[PBE+D3] zinc telluride in No. 119, I-on-Te substitution, under -1.2% of biaxial strain in the (001) plane, 25% I: computed max. energy gap near EF = 0.933 eV, computed electronic gap between occupied and empty levels = 0.000 eV; vs measured: undoped ZnTe (sphalerite, F-43m): band gap = 2.25 eV (at Γ)
[LAK] InGa2Al2As5 in No. 8: computed max. energy gap near EF = 1.070 eV, computed electronic gap between occupied and empty levels = 1.070 eV
[HSEsol] sodium selenate in No. 70: computed max. energy gap near EF = 5.428 eV, computed electronic gap between occupied and empty levels = 5.428 eV
[PBE+D3(BJ)] WMo3S4Se4 in No. 156: computed max. energy gap near EF = 0.287 eV, computed electronic gap between occupied and empty levels = 0.287 eV